Calculated properties

crystal; symmetry; method; result
MgNi2In2; Pmmn; r2SCAN meta-GGA; "Ni–In nearest-neighbor distance 2.59 Å; Mg–Ni nearest-neighbor distance 2.61 Å"
IrNb₁₄W; No. 65; r2SCAN meta-GGA; "plasma frequency 5.94 eV; √⟨v_F²⟩ 4.91 ×10⁵ m/s; electrical resistivity times electron MFP 7.44 ×10⁻¹⁶ Ω m²; smallest intraband plasma frequency 5.00 eV; highest plasma frequency ω_p in any direction 7.04 eV; resistivity × MFP along the best axis 5.30 ×10⁻¹⁶ Ω m²"
Cu₃RbS₂; No. 12; r2SCAN meta-GGA; formation energy per atom -0.57 eV/atom
Ge₂Ni₂Sr; No. 129; r2SCAN meta-GGA; "mean Bader charge on strontium atoms 1.36 e; mean Bader charge on nickel atoms -0.37 e; mean Bader charge on germanium atoms -0.31 e"
PbHfF6; Cmme; r2SCAN meta-GGA; formation energy per atom -3.54 eV/atom
Sc2Au2Al; P4/mbm; r2SCAN meta-GGA; ρλ product along the least favorable axis 21.2 ×10⁻¹⁶ Ω m²
IrLa₈Pt₂Rh; No. 10; r2SCAN meta-GGA; "average QTAIM atomic volume of La 30.0 Å^3; average QTAIM atomic volume of Rh 37.1 Å^3; average QTAIM atomic volume of Ir 39.5 Å^3; average QTAIM atomic volume of Pt 40.9 Å^3"
Co₅Cr₂Mn; No. 139; r2SCAN meta-GGA; "Mn quadrupolar coupling constant C_Q (absolute value) 2.69 MHz; highest nuclear quadrupole resonance frequency of manganese 0.806 MHz"
CuF₈KNa₂; No. 2; r2SCAN meta-GGA; "electron occupation of the 3p subshell per potassium atom 6.0; DOS-weighted average of E − E_VBM over occupied K 3p states -9.58 eV; electron occupation of the 3d subshell per copper atom 8.6; DOS-weighted average of E − E_VBM over occupied Cu 3d states -4.28 eV; electron occupation of the 2p subshell per fluorine atom 5.5; DOS-weighted average of E − E_VBM over occupied F 2p states -1.87 eV"
HfNb; No. 129; r2SCAN meta-GGA; "plasma frequency 5.75 eV; √⟨v_F²⟩ 4.26 ×10⁵ m/s; electrical resistivity times electron MFP 6.70 ×10⁻¹⁶ Ω m²; smallest intraband plasma frequency 4.25 eV; highest plasma frequency ω_p in any direction 6.36 eV; resistivity × MFP along the best axis 5.42 ×10⁻¹⁶ Ω m²"
Fe₈Nb₃Ni; No. 160; r²SCAN with spin–orbit coupling; "m_L(Ni) with spins along the c direction 0.087 μ_B; nickel orbital moment m_orb for S ∥ a 0.094 μ_B"
CrKSe₂; No. 160; HSE06 hybrid DFT; theoretical E_gap 1.60 eV